Computed values

## SiOCH, modeled as methylated amorphous SiO2 with 2.8 Si-CH3 and 1.4 OH per nm², bis(2,4-dimethylpentadienyl)ruthenium adsorbed, 1.45 nm² cell, gas at 10 Pa
transition-state theory on rev-vdW-DF2//r2SCAN+rVV10 results
remark: not checked against measurements; one patch of a glass that a learned potential made; the slab may have a lower form
lg θeq for molecular adsorption at 250 °C, with no reactions considered: -7.7